DFT results

Calculations on the etch step *GaCl2 + HCl(g) → *GaCl2-Cl + H (on 1 As), where Cl is shared with Ga (HCl splitting its H-Cl bond; once the site has reacted with 2 HCl) on adsorbate-free In₀.₅Ga₀.₅As(110) (simulation box with 1.46 nm² in-plane area) with r2SCAN+rVV10 (remark: the alloy is an ordered stand-in; the molecule first splits at other atoms; the reference surface relaxed to a lower form; the saddle covers only a later part of the step; the site starts with other ligands than the equation's) yield a Ga-Cl distance at the transition state (a bond that the reaction forms) of 3.05 Å and a scissile Cl–H bond length in the transition structure of 3.14 Å.